We ran r²SCAN on intermetallic Ca3Pt2Zn3 (space group Pnma, #62) and found that its average net Bader charge per Ca atom is 1.38 e, its average net Bader charge per Pt atom is -1.70 e and its average net Bader charge per Zn atom is -0.24 e.

When CrI2F2 (space group Cmmm, #65) is calculated with r²SCAN+U+rVV10, the average net Bader charge per Cr atom is 1.76 e, the average net Bader charge per I atom is -0.15 e and the average net Bader charge per F atom is -0.73 e.

When the cesium scandium uranium selenide Cs3ScU2Se6 (space group C2/m, #12) is calculated with r²SCAN+rVV10, the average net Bader charge per Cs atom is 0.76 e, the average net Bader charge per Sc atom is 1.80 e, the average net Bader charge per U atom is 1.85 e and the average net Bader charge per Se atom is -1.30 e.

We ran r²SCAN on Mn2Au8Al (space group C2/m) and found that its average net Bader charge per Mn atom is 1.03 e, its average net Bader charge per Au atom is -0.48 e and its average net Bader charge per Al atom is 1.74 e.

When the yttrium manganese oxide YMnO4 (space group I4_1/amd, #141) is calculated with r²SCAN+U, the average net Bader charge per Y atom is 2.31 e, the average net Bader charge per Mn atom is 2.01 e and the average net Bader charge per O atom is -1.08 e.

We ran r²SCAN on intermetallic Ba5Sr2Au (space group Cmc2_1, #36) and found that its average net Bader charge per Ba atom is 0.26 e, its average net Bader charge per Sr atom is 0.43 e and its average net Bader charge per Au atom is -2.10 e.

We ran r²SCAN on the strontium lead cerium oxide Sr4PbCeO8 (space group P2/m, #10) and found that its average net Bader charge per Sr atom is 1.58 e, its average net Bader charge per Pb atom is 2.00 e, its average net Bader charge per Ce atom is 2.29 e and its average net Bader charge per O atom is -1.33 e.

When L10 PtCd is calculated with r²SCAN, the average net Bader charge per Pt atom is -0.60 e and the average net Bader charge per Cd atom is 0.60 e.

When intermetallic HfTaNb6 (space group Amm2, #38) is calculated with r²SCAN, the average net Bader charge per Hf atom is 0.77 e, the average net Bader charge per Ta atom is -0.32 e and the average net Bader charge per Nb atom is -0.08 e.

We ran r²SCAN+rVV10 on C19H16O2 (space group P2_1, #4) and found that its average net Bader charge per C atom is 0.07 e, its average net Bader charge per H atom is 0.06 e and its average net Bader charge per O atom is -1.14 e.

When intermetallic Ti5Cu2Ga5 (space group C2/m, #12) is calculated with r²SCAN, the average net Bader charge per Ti atom is 1.14 e, the average net Bader charge per Cu atom is -0.73 e and the average net Bader charge per Ga atom is -0.85 e.

We ran r²SCAN on Ti3SnH (space group Pm-3m) and found that its average net Bader charge per Ti atom is 0.87 e, its average net Bader charge per Sn atom is -1.74 e and its average net Bader charge per H atom is -0.86 e.

We ran r²SCAN on intermetallic SrAg2ZnAl (space group Imm2, #44) and found that its average net Bader charge per Sr atom is 1.41 e, its average net Bader charge per Ag atom is -0.73 e, its average net Bader charge per Zn atom is -0.52 e and its average net Bader charge per Al atom is 0.58 e.

When SrLaCuSe2S (space group Cmcm, #63) is calculated with r²SCAN+rVV10, the average net Bader charge per Sr atom is 1.54 e, the average net Bader charge per La atom is 1.82 e, the average net Bader charge per Cu atom is 0.32 e, the average net Bader charge per Se atom is -1.20 e and the average net Bader charge per S atom is -1.27 e.

When La3Al2Si3 (space group Cmcm) is calculated with r²SCAN, the average net Bader charge per La atom is 1.31 e, the average net Bader charge per Al atom is 0.83 e and the average net Bader charge per Si atom is -1.86 e.

When ordered SrRh2Sn1.5Ge0.5 (space group P-4m2, #115) is calculated with r²SCAN, the average net Bader charge per Sr atom is 1.41 e, the average net Bader charge per Rh atom is -0.90 e, the average net Bader charge per Sn atom is 0.27 e and the average net Bader charge per Ge atom is -0.02 e.

We ran r²SCAN+U on NiCoAsO6 (space group P-31c) and found that its average net Bader charge per Ni atom is 1.48 e, its average net Bader charge per Co atom is 1.70 e, its average net Bader charge per As atom is 2.89 e and its average net Bader charge per O atom is -1.01 e.

When intermetallic LaPt5Ga2 (space group Immm, #71) is calculated with r²SCAN, the average net Bader charge per La atom is 1.73 e, the average net Bader charge per Pt atom is -0.63 e and the average net Bader charge per Ga atom is 0.70 e.

We ran r²SCAN on intermetallic Ba6MgZn2 (space group Immm, #71) and found that its average net Bader charge per Ba atom is 0.79 e, its average net Bader charge per Mg atom is -1.55 e and its average net Bader charge per Zn atom is -1.39 e.

We ran r²SCAN+U+rVV10 on FeCl2·2H2O (space group C2/m) and found that its average net Bader charge per Fe atom is 1.46 e, its average net Bader charge per O atom is -1.26 e, its average net Bader charge per H atom is 0.63 e and its average net Bader charge per Cl atom is -0.72 e.

When the nickel tin fluoride NiSnF4 (space group C2, #5) is calculated with r²SCAN+U+rVV10, the average net Bader charge per Ni atom is 1.51 e, the average net Bader charge per Sn atom is 1.60 e and the average net Bader charge per F atom is -0.78 e.

We ran r²SCAN+U+rVV10 on Cu3NiBr8 (space group C2/m) and found that its average net Bader charge per Cu atom is 0.82 e, its average net Bader charge per Ni atom is 1.01 e and its average net Bader charge per Br atom is -0.43 e.

When SrGa2Cl8 (space group P2/c) is calculated with r²SCAN+rVV10, the average net Bader charge per Sr atom is 1.65 e, the average net Bader charge per Ga atom is 1.66 e and the average net Bader charge per Cl atom is -0.62 e.

We ran r²SCAN+U on the lithium nickel aluminum oxide Li2NiAlO4 (space group P2/m, #10) and found that its average net Bader charge per Li atom is 0.90 e, its average net Bader charge per Ni atom is 1.42 e, its average net Bader charge per Al atom is 2.58 e and its average net Bader charge per O atom is -1.45 e.